1. amorphous In-Ga oxide (In:Ga = 1:2), O atom (bonded to 2 In and 2 Ga at 1.83 to 2.62 Å), defect-free, quenched sample 7: LAK on r2SCAN geometries (remark: such values missed their lab check; a learned potential made the glass) quadrupole coupling C_Q of ¹⁷O -3.23 MHz
2. bare Co(0001) surface, P atom (bonded to 3 H, and to 2 Co of the surface) of intact adsorbed PH3, adsorption density 1.19 nm⁻²: RPBE ΔSCF on r2SCAN+rVV10 geometries (remark: its lab check passed, but had no case like this; at best metastable, as a reacted form is lower) core-level P 2p3/2 binding energy (from the Fermi level, calibrated to one measured line) 130.31 eV
3. an extra Rh atom in amorphous SiBCN with 8% H, charge +1, mean over cells' lowest sites: r2SCAN meta-GGA (remark: the glass is a bond-switching model; the guest binds to a flaw of the glass in some cells; charge or spin leaves the guest in some cells; an electronic state is unsure) Bader charge of Rh -0.25 e, net spin moment 0.0 μB
4. gas-phase dissociative ionization e⁻ + LaCl2(OtBu) → LaCl(OtBu)⁺ + Cl + 2 e⁻: CCSD(T)//ωB97X-D3(BJ) (remark: not checked against measurements) thermochemical threshold energy at 0 K 10.46 eV
5. β-Si3N4(0001) with 6.0 × 10^14 cm⁻² NH2 and 6.0 × 10^14 cm⁻² NH, etch step (*N)2(*NH)Si(NH2) + HCl(g) → (*N)2(*NH)SiCl + NH3(g) (HCl replacing NH2), 1.50 nm² surface cell: ωB97M-V//r2SCAN+rVV10 (remark: r2SCAN+rVV10 missed its lab check on barriers; a higher saddle may lie on the way; the saddle covers only a later part of the step; the saddle covers only part of the step) reverse barrier (from the adsorbed products) 1.52 eV
6. Al3Cu2 (P-3m1, #164), rearranged defect that replaces one Cu with Cl: GGA-PBEsol (remark: not checked against measurements) formation energy relative to that of off-center Cl on Cu's site -0.09 eV
7. reaction SiH2Cl2* → SiHCl2* + H* on Si-terminated MnP-type RhSi(011) (axes b < a < c) precovered with 4.4 PF3 per nm², surface cell area 1.58 nm²: RPBE//rev-vdW-DF2 reverse activation barrier from the separately adsorbed products 0.20 eV, energy of the transition state relative to the gas-phase reactant 1.64 eV
8. hydroxylated hexagonal La2O3(0001) (10.0 OH/nm²), C atom (in C7H12HfNO; bonded to H, 2 C and Hf; one of 5 alike) of the adsorbed product of the step O-Hf(C5H5)(NMe2)2* + H2O → O-Hf(C5H5)(NMe2)(OH)* + HNMe2 (earlier: HfCp(NMe2)3 binds at O-H and loses NMe2 as HNMe2), adsorption density 0.83 nm⁻²: r2SCAN on r2SCAN+rVV10 geometries (remark: one of several forms of this termination; the surface is metastable, as it has a lower form; the product may have lower forms) Bader charge of C (ground state) -0.24 e, range of the initial-state C 1s shifts over the like atoms (highest less lowest) 0.11 eV
9. a single Ta adatom at a B step (with a triangular microfacet) of Hf(0001): RPBE (remark: the same calculation in r2SCAN+rVV10 missed its lab check on barriers; the adatom is metastable, as it's lower once it enters or rearranges the surface; the program warned about an electronic state) barrier for descending the step by a hop, from its upper edge 1.505 eV, Ehrlich-Schwoebel barrier by a hop (descent saddle less terrace saddle) 1.473 eV
10. gas-phase abstraction Ru(Me-amd)2(CO)2 + OH → Ru(CH3NC(CH2)NCH3)(Me-amd)(CO)2 + H2O, Me-amd: N,N'-dimethylacetamidinate: ωB97X-D3(BJ) activation entropy at 298 K and 1 bar (from separated reactants, doublet path) -144.3 J/(mol K), zero-point contribution to the activation enthalpy (from separated reactants, doublet path) -4.7 kJ/mol
11. Si2CN4 (silicon carbodiimide nitride) (Aea2), Er dopant on a C site: r2SCAN meta-GGA unpaired electrons outside 4f shells (charge -4) 1
12. F interstitial in 2:3:1 (In:Ga:Zn) amorphous In-Ga-Zn oxide, site where it relaxes to a fluoride ion in the -1 charge state, F coordinated to Ga (1.96 Å) and Zn (2.04 Å), Fermi level at the CBM, relative to ½F2: HSE06 hybrid DFT (remark: a learned potential made the glass; not checked against measurements; one site in one model; includes a lasting rearrangement of the glass) formation energy (charge -1) -2.68 eV
13. tetragonal P42/nmc HfO2 with Y and P substituting 6.25% and 6.25% of the cations, respectively, fully relaxed, single Hf28Y2P2O64 SQS: r2SCAN+rVV10 (remark: the tetragonal cell is distorted, and is tetragonal only on average) density 9.750 g/cm³, effective polar phonon frequency 242 cm-1
14. BAs (F-43m), Si on B's site at the As core of the 30° Shockley partial, Burgers vector 1/6⟨112⟩, line along ⟨110⟩, glide plane (111), core structure: glide set, with its core atoms paired along the line, one defect per 13.5 Å of line: r2SCAN meta-GGA (remark: this method missed its lab check in Si; the clean dislocation would itself be charged; includes the potential of a charged line, which depends on the cell) binding energy to the dislocation (positive if they attract, Fermi level at mid-gap, charge -1 at the core and +1 in the bulk) 0.98 eV
15. Si0.5Ge0.5(100), with OH on each dimer's Si and H on its Ge, on alternate sides of the row, reaction O-H* + Ti(NMe2)4 → O-Ti(NMe2)3* + HNMe2 (first ligand exchange), 1.22 nm² cell: ωB97M-V//r2SCAN+rVV10 (remark: not checked against measurements; one random arrangement of the alloy) adsorption energy before reaction (negative if bound) -0.92 eV, reaction energy (from the separated reactants to the separated products) -1.53 eV, reaction energy (from the separated reactants to the adsorbed products, before desorption) -1.82 eV, desorption energy of the gaseous product 0.29 eV
16. gaseous AsS2, name: arsenic disulfide: binary-encounter-Bethe (BEB) theory on G0W0 levels//ωB97X-D3(BJ) (remark: not checked against measurements) electron-impact ionization rate coefficient (Maxwellian electrons, kT = 2 eV) 5.4e-16 m³/s, electron-impact ionization rate coefficient (Maxwellian electrons, kT = 3 eV) 4e-15 m³/s, electron-impact ionization rate coefficient (Maxwellian electrons, kT = 5 eV) 2.3e-14 m³/s, electron-impact ionization rate coefficient (Maxwellian electrons, kT = 10 eV) 1e-13 m³/s
17. InP, Sn–vacancy complex (Sn_In–V_In), lowest-energy configuration for each charge state: HSE06 hybrid DFT relaxation volume (charge -2, Fermi level at the valence band top) -21.1 Å³, relaxation volume (charge -2, Fermi level at the conduction band bottom) -49.4 Å³, slope of the formation energy with tensile biaxial strain in the (001) plane (charge -2, Fermi level at the valence band top, minimum over orientations) 77 meV/%, slope of the formation energy with tensile biaxial strain in the (001) plane (charge -2, Fermi level at the valence band top, maximum over orientations) 88 meV/%, slope of the formation energy with tensile strain under uniaxial stress along [110] (charge -2, Fermi level at the valence band top, minimum over orientations) 34 meV/%, slope of the formation energy with tensile strain under uniaxial stress along [110] (charge -2, Fermi level at the valence band top, maximum over orientations) 44 meV/%
18. the reactant complex of the gas-phase insertion TiI4 + SiHCl → Ti(SiHClI)I3, singlet: ωB97X-D3(BJ) entropy at 298 K and 1 bar relative to the separated reactants -153.7 J/(mol K), Ti-H distance (additional bond between the two reactants) 1.89 Å, Ti-H Mayer bond order (additional bond between the two reactants) 0.36, total Hirshfeld charge on the first reactant's atoms 0.10 e
19. gas-phase silylation reaction NbBr5 + Si2Cl6 → Nb(SiCl3)Br4 + SiBrCl3: r2SCAN-D4//ωB97X-D3(BJ) (remark: not checked against measurements; an atom bridges the metal and another atom in the product) reaction enthalpy at 298 K 24.4 kJ/mol
20. atomic chlorine on the stepped (10-15) surface of ruthenium, Cl at its most stable site, 1.0 atoms/nm²: rev-vdW-DF2 height of Cl above the clean surface's top atoms 1.84 Å, distance from Cl to the nearest Ru 2.39 Å, Bader charge of Cl -0.45 e
21. the reaction SiH3Cl* → SiH3* + Cl* on Si-terminated TaSi2(10-12) precovered with 7.9 Br per nm², 1.53 nm² cell: rev-vdW-DF2 (remark: this method missed its lab check on clean surfaces' barriers; the layer has a lower arrangement that the search missed; the surface itself rearranges; the layer rearranges into a higher form than its reference, and a lower one may exist; may include a further rebuilding of the surface; it binds differently on the clean surface) energy of the transition state less that on the clean surface, both relative to the gas 2.24 eV
22. amorphous phase of In-Ga-Zn-O with 2:1:3 cation stoichiometry, In atom (bonded to 6 O; 2.81 Å from the defect) at interstitial H (charge -1; as a hydroxyl; nearest metals Zn at 2.3 Å, Zn at 2.4 Å, Zn at 2.5 Å, Zn at 2.6 Å and In at 2.8 Å): LAK on r2SCAN geometries (remark: such values missed their lab check, which had only other elements; a learned potential made the glass; metals trap two of the electrons, and in HSE06 such forms are almost never as stable as charge +1; includes a lasting rearrangement of the glass; the sign means little, as η is near 1) quadrupole coupling C_Q of ¹¹⁵In -141 MHz
23. 2×1-reconstructed (100) face of silicon with one hydrogen atom chemisorbed on every dimer atom, band of the bend of CH bonded to two C and Si (mixed with the bend of CH bonded to two C; C-C stretch of CH bonded to two C; the highest in wavenumber of 3 such; one mode per cell) at the reacting site after the step Si-H* + CoCp2 → Si-C5H5* + CoH(C5H5), cell area 1.2 nm²: r2SCAN+rVV10 (remark: not checked against measurements; the product may have lower forms) infrared intensity (per cell, field normal to the surface) 0.2 km/mol
24. isolated slab of 6 cation layers cleaved from bulk Fm-3m fluorite CeO2 parallel to (111), 1×2 cell, bare, 2 Y_Ce + 1 V_O per 102 Å² cell, dopants in the second cation layer: r2SCAN+rVV10 (remark: this method missed its lab check) segregation energy from the film's middle (negative if favorable) -0.120 eV per Y